Simulation summary

We ran r²SCAN on Rb₂AgF₃ [C2/c] and found that its distance to the next valence band is 0.12 eV. When Mg₂BN₂Cl [Pbca] is calculated with r²SCAN, the distance to the next valence band is 0.00 eV. We ran r²SCAN on LiHfPtIn [F-43m] and found that its distance to the next valence band is 0.32 eV. We ran r²SCAN on MgH₄C₄O₆ [C2/c] and found that its distance to the next valence band is 0.02 eV. When PbZrF6 [Cmme] is calculated with r²SCAN, the distance to the next valence band is 0.52 eV. When Re₃S₄Cl [P2₁/c] is calculated with r²SCAN, the distance to the next valence band is 0.00 eV. We ran r²SCAN on Th₃AsN₃ [R-3] and found that its distance to the next valence band is 0.00 eV. When Tl₃As₂F₉ [P-3m1] is calculated with r²SCAN, the distance to the next valence band is 2.24 eV. When SrMgCl4 [I41/a] is calculated with r²SCAN+rVV10, the distance to the next valence band is 0.00 eV. We ran r²SCAN on K₂S₂O₅ [P2₁/m] and found that its distance to the next valence band is 0.03 eV. When Tl4Dy3BiS8 [R-3m] is calculated with r²SCAN+rVV10, the distance to the next valence band is 0.81 eV. When Cs₄PtS [P4/mmm] is calculated with r²SCAN, the distance to the next valence band is 0.00 eV. We ran r²SCAN on Sr4Ti3Nb2O15 [R-3m] and found that its distance to the next valence band is 0.00 eV. We ran r²SCAN+rVV10 on C₁₆H₁₃N₃O₄S₂ [P-1] and found that its distance to the next valence band is 0.11 eV. We ran r²SCAN on BaSmCuS₃ [Cmcm] and found that its distance to the next valence band is 0.01 eV. When Li₂AgLaCl₆ [R3] is calculated with r²SCAN, the distance to the next valence band is 0.00 eV.